[DFT (r2SCAN)] amorphous indium gallium oxide with an atomic In:Ga ratio of 2:1, In atom (bonded to 4 O at 2.04 to 2.08 Å), defect-free, quenched sample 7 (remark: such values missed their lab check, which had only other elements; a learned potential made the glass): C_Q(¹¹⁵In) = -151 MHz, electric-field-gradient (EFG) asymmetry η = 0.61
[DFT (r2SCAN)] amorphous indium gallium oxide with an atomic In:Ga ratio of 3:1, In atom (bonded to 6 O; 3.69 Å from the defect) at interstitial H (charge +1; as a hydroxyl; nearest metals Ga at 2.5 Å, In at 2.5 Å, In at 2.6 Å, In at 2.6 Å and In at 3.1 Å) (remark: such values missed their lab check, which had only other elements; a learned potential made the glass): C_Q(¹¹⁵In) = 112 MHz, electric-field-gradient (EFG) asymmetry η = 0.81
[HSE06 on r2SCAN geometries] amorphous In-Ga-Zn oxide (In:Ga:Zn = 3:1:2), In atom (neighbours O at 2.10, 2.14, 2.17, 2.25 and 2.33 Å; H at 1.90 Å; nearest metal In at 3.05 Å; 1.9 Å from the defect) at interstitial H (charge -1; as H on metal; nearest metals In at 1.9 Å, In at 2.0 Å, Zn at 2.3 Å, Zn at 2.8 Å and In at 3.2 Å) (remark: such values missed their lab check, which had only other elements; a learned potential made the glass; usually not the lowest form at this charge): C_Q(¹¹⁵In) = -185 MHz, electric-field-gradient (EFG) asymmetry η = 0.86
[HSE06 on r2SCAN geometries] amorphous In-Ga-Zn oxide (In:Ga:Zn = 1:4:1), In atom (bonded to 6 O at 2.04 to 2.61 Å), defect-free, quenched sample 6 (remark: such values missed their lab check, which had only other elements; a learned potential made the glass): C_Q(¹¹⁵In) = 252 MHz
[DFT (r2SCAN)] amorphous indium zinc oxide with an atomic In:Zn ratio of 5:1, In atom (bonded to 6 O at 2.09 to 2.33 Å), defect-free, quenched sample 3 (remark: such values missed their lab check, which had only other elements; a learned potential made the glass): C_Q(¹¹⁵In) = -240 MHz, electric-field-gradient (EFG) asymmetry η = 0.51
[HSE06 on r2SCAN geometries] amorphous In-Ga-Zn oxide (In:Ga:Zn = 1:1:4), In atom (bonded to 4 O at 2.03 to 2.10 Å), defect-free, quenched sample 5 (remark: such values missed their lab check, which had only other elements; a learned potential made the glass): C_Q(¹¹⁵In) = -196 MHz
[HSE06 on r2SCAN geometries] amorphous InGaZnO4, In atom (bonded to 5 O; to 6 O without the defect; 3.93 Å from the defect) at an O vacancy with one H 2.2 Å away (charge -1; as H on metal; the missing O was bonded to 1 In, 1 Ga and 1 Zn; the metals nearest to the vacant site are In at 1.6 Å, Ga at 1.7 Å, Zn at 2.5 Å, Zn at 2.7 Å and Ga at 3.7 Å) (remark: such values missed their lab check, which had only other elements; a learned potential made the glass; metals trap two of the electrons, and in HSE06 such forms are almost never as stable as charge +1): C_Q(¹¹⁵In) = 167 MHz
[DFT (r2SCAN)] amorphous In-Zn oxide (In:Zn = 1:3), In atom (bonded to 5 O at 2.04 to 2.21 Å), defect-free, quenched sample 5 (remark: such values missed their lab check, which had only other elements; a learned potential made the glass; the sign means little, as η is near 1): C_Q(¹¹⁵In) = 294 MHz, electric-field-gradient (EFG) asymmetry η = 0.93
[HSE06 on r2SCAN geometries] amorphous 2:1:2 indium-gallium-zinc oxide, In atom (bonded to 5 O; 3.88 Å from the defect) at interstitial H (charge -1; as a hydroxyl; nearest metals Zn at 2.4 Å, In at 2.5 Å, Zn at 2.7 Å, In at 2.9 Å and In at 3.0 Å) (remark: such values missed their lab check, which had only other elements; a learned potential made the glass; it may ionize in a larger cell; metals trap two of the electrons, and in HSE06 such forms are almost never as stable as charge +1): C_Q(¹¹⁵In) = 297 MHz
[LAK on r2SCAN geometries] amorphous indium zinc oxide with an atomic In:Zn ratio of 2:1, In atom (bonded to 5 O; 3.00 Å from the defect) at interstitial H (charge -1; as a hydroxyl; nearest metals Zn at 2.4 Å, In at 2.8 Å, In at 2.9 Å, In at 3.0 Å and In at 3.1 Å) (remark: such values missed their lab check, which had only other elements; a learned potential made the glass; metals trap two of the electrons, and in HSE06 such forms are almost never as stable as charge +1): C_Q(¹¹⁵In) = 377 MHz
[DFT (r2SCAN)] amorphous indium gallium oxide with an atomic In:Ga ratio of 1:2, In atom (with a share of the trapped electrons; neighbours O at 2.11, 2.12, 2.24 and 2.24 Å; nearest metal Ga at 2.64 Å; 1.62 Å from the defect) at an O vacancy (charge 0; the missing O was bonded to 2 In and 1 Ga; nearest metals In at 1.6 Å, Ga at 1.8 Å, In at 2.7 Å, Ga at 3.0 Å and Ga at 3.3 Å) (remark: such values missed their lab check, which had only other elements; a learned potential made the glass): C_Q(¹¹⁵In) = -217 MHz, electric-field-gradient (EFG) asymmetry η = 0.61
[HSE06 on r2SCAN geometries] amorphous In-Ga-Zn oxide (In:Ga:Zn = 3:1:1), In atom (bonded to 5 O at 2.07 to 2.18 Å), defect-free, quenched sample 5 (remark: such values missed their lab check, which had only other elements; a learned potential made the glass): C_Q(¹¹⁵In) = 257 MHz